DFT results

[PBEsol] RaNiCl₆ (space group R3̄m): shear modulus (Hill average) = 9.57 GPa, Young's modulus (Hill average) = 25.65 GPa, elastic constant C11 = 35.35 GPa, elastic constant C12 = 17.92 GPa, elastic constant C13 = 18.17 GPa, elastic constant C33 = 71.76 GPa